Calculated properties

| formula | space group | case | measured | method | remark | clamped-ion dielectric permittivity ε(∞) |
|---|---|---|---|---|---|---|
| orthorhombic CsPbBr3 | - | - | - | HSE06+D3 | - | 4.00 |
| double perovskite Ba2EuSbO6 | - | - | - | B3LYP | - | 3.88 |
| barite (BaSO4) | - | - | - | r2SCAN+D3 | - | 2.75 |
| geikielite (MgTiO3) | - | - | - | HSEsol | - | 4.13 |
| BiNbO4 | Pnna | - | - | PBEsol | - | 6.24 |
| scheelite-type PbWO4 | I41/a, no. 88 | r2SCAN+rVV10 optimized structure | electronic permittivity = 4.3 (single crystal, in the basal plane, 293 K, infrared reflectivity oscillator fit) | r²SCAN | - | 4.66 |
| galena (PbS) | Fm-3m | - | electronic permittivity = 17.2 (cubic) | HSEsol | - | 14.6 |
| rock-salt BaSe | Fm-3m, no. 225 | r2SCAN+rVV10 optimized structure | electronic permittivity = 4.9 (rock-salt) | PBEsol | on the structure from r²SCAN+rVV10 | 5.41 |